First-principles data

Q: What does DFT (LDA) give for rock-salt MgSe [Fm-3m]?
A: The rigidity modulus is 47 GPa and the E is 115 GPa.

Task: estimate the DFT (r2SCAN) result for Y3TaN4 [C2/m].
Answer: rigidity modulus 148 GPa and E 359 GPa